First-principles data

beta-SiC, Ta interstitial defect, charge +3, no free-carrier scattering, 1e20 defects/cm³ | HSE06 (partly with r2SCAN force constants) + T-matrix and Boltzmann transport (remark: the same calculation in r2SCAN missed its lab check on dopants that give free carriers; the defect's scattering is probably a little low; may not be converged in the phonon mesh; from a small supercell, whose images affect the defect strongly; rough, as a distortion around the defect is nearly unstable) | lattice thermal conductivity at 300 K (free paths limited by boundaries to 20 nm) 25.1 W/(m K) | lattice thermal conductivity at 300 K (free paths limited by boundaries to 100 nm) 44.8 W/(m K) | lattice thermal conductivity at 300 K (free paths limited by boundaries to 1000 nm) 60.1 W/(m K)